DFT results

We ran MEAM (force field) on V5Pd [Cmmm, No. 65] (at a pressure of 3 GPa) (remark: doubtful: it relaxed to a cell whose proportions differ from the given one's by over 8%) and found that its lowest optical phonon at the zone centre (negative if imaginary) is 141.4 cm⁻¹.

When Cd4SSe2Te [Pmm2, No. 25] is calculated with r2SCAN0, the calculated band gap is 2.3 eV.

We ran DFT-r2SCAN on tetragonal lead titanate [P4mm, No. 99] ([100]–[001] shear strain: +1.2%) and found that its mean distance to the nearest neighbour is 1.991 Å, its shortest distance from O to its first shell of neighbours is 1.761 Å and its longest distance from O to its first shell of neighbours is 1.989 Å.

We ran DFT-HSE06 on Rb3NaAuICl2 [Pm] (+2.25% shear strain between [100] and [010]) and found that its mean distance to the nearest neighbour is 3.177 Å, its shortest distance from Rb to its first shell of neighbours is 3.235 Å and its longest distance from Rb to its first shell of neighbours is 3.710 Å.

We ran DFT-r2SCAN on RbAuSeSO8 [P1, No. 1] (remark: doubtful) and found that its mean electron mass is 4.08 m_e.

When Hf5TiS6 [P-62m, No. 189] ((0001) biaxial strain, ε = +1%) is calculated with PBEsol+DMFT, the largest lasting moment of a d shell in the paramagnet is 0.000 μB, the largest instantaneous moment of a d shell is 1.577 μB and the mass enhancement of the quasiparticles is 1.042.

When BaCaSnO4 [Cmcm, No. 63] is calculated with DFT-HSE06, the volume is 15 Å³/atom.

We ran DFT-PBEsol on NaK2I3 [I4/mmm, No. 139] and found that its energy of formation is -1.5 eV/atom.

When RbZnAlBr6 [P312, No. 149] is calculated with DFT-r2SCAN, the energy of formation is -1.4 eV/atom.

We ran WC on TiPdAl [P63/mmc] (+2% biaxial strain in the (0001) plane) and found that its density of states within about 0.2 eV of the Fermi level is 0.688 states/eV per atom.

We ran PET-OMAD-S (machine-learned potential) on IrPtSi [F-43m] and found that its volume is 15 Å³/atom.

When SrCd3S4 [P4/mmm, No. 123] is calculated with DFT-HSE06, the calculated smallest direct gap is 1.714 eV.